First-principles data

We ran r2SCAN+rVV10 on BrCl3PtTl2 [Amm2, #38] and found that its heat of formation is -0.9 eV atom⁻¹.

When AlBa6Zn2 [Immm, #71] is calculated with DFT (r2SCAN), the heat of formation is -0.1 eV atom⁻¹.